Simulation summary

Calculations on BiCa$_{4}$ITe$_{2}$ [I4/mmm] with hybrid DFT (HSE06) yield a calculated widest DOS gap near the Fermi level E$_{F}$ of 1.585 eV and a calculated highest occupied to lowest unoccupied eigenvalue gap of 1.585 eV. Calculations on Zn substituting for Cd in CdAlSbTe [R3m] (1 in 7) with GW (G₀W₀@PBEsol) yield a calculated widest DOS gap near the Fermi level E$_{F}$ of 1.523 eV and a calculated highest occupied to lowest unoccupied eigenvalue gap of 1.523 eV. With r²SCAN0, we obtain for Se substituting for S (4-fold site) in AgAlS2 [P3m1] (25% Se) a calculated widest DOS gap near the Fermi level E$_{F}$ of 3.221 eV and a calculated highest occupied to lowest unoccupied eigenvalue gap of 3.221 eV. When undoped AgAlS2 (chalcopyrite, I-42d) is measured, the band gap is 3.13 eV. Calculations on substitutional Cd on the Zn site in Mg$_{2}$S$_{3}$Zn [Cc] (1 in 6) with hybrid DFT (HSE06) yield a calculated widest DOS gap near the Fermi level E$_{F}$ of 3.971 eV and a calculated highest occupied to lowest unoccupied eigenvalue gap of 3.971 eV. With r²SCAN0, we obtain for Te substituting for Br (3-fold site) in Li2CaBr4 [C2/m] (1 in 20) (remark: doubtful) a calculated widest DOS gap near the Fermi level E$_{F}$ of 2.804 eV. With hybrid DFT (HSE06), we obtain for AlCdCuS$_{3}$ [Cm] a calculated widest DOS gap near the Fermi level E$_{F}$ of 1.999 eV and a calculated highest occupied to lowest unoccupied eigenvalue gap of 1.999 eV. Calculations on substitutional Ge on the In site in InN$_{3}$ScY [Pmmn] (1 in 8) with DFT (PBEsol) yield a calculated widest DOS gap near the Fermi level E$_{F}$ of 0.924 eV and a calculated highest occupied to lowest unoccupied eigenvalue gap of 0.000 eV. Calculations on an isolated sheet of MoS$_{6}$SnW with HSE12 (remark: doubtful: the k-mesh, or the interpolation on it, may be too coarse) yield a calculated widest DOS gap near the Fermi level E$_{F}$ of 1.373 eV and a calculated highest occupied to lowest unoccupied eigenvalue gap of 1.373 eV. Calculations on a neutral vacant Rb site in Cl$_{5}$FRb$_{2}$Re [I4mm] (36-atom cell) with DD-r²SCANH yield a calculated widest DOS gap near the Fermi level E$_{F}$ of 3.061 eV, a calculated highest occupied to lowest unoccupied eigenvalue gap of 0.000 eV, a net μ$_{spin}$ per cell of 11 μ_B and a maximum local spin moment of 1.684 μ_B. With GW (G₀W₀@PBEsol), we obtain for a neutral S vacancy (site 3 of 5) in Pb7S5SeTe [Cm] (42-atom cell) a calculated widest DOS gap near the Fermi level E$_{F}$ of 0.622 eV and a calculated highest occupied to lowest unoccupied eigenvalue gap of 0.622 eV. Calculations on substitutional N on the P site in CsH$_{2}$O$_{2}$P [Pnma] (1 in 8) with hybrid DFT (HSE06) yield a calculated widest DOS gap near the Fermi level E$_{F}$ of 5.430 eV and a calculated highest occupied to lowest unoccupied eigenvalue gap of 5.430 eV. Calculations on F$_{4}$PbPd [I4/mcm] with hybrid DFT (HSE06) yield a calculated widest DOS gap near the Fermi level E$_{F}$ of 3.184 eV and a calculated highest occupied to lowest unoccupied eigenvalue gap of 3.184 eV.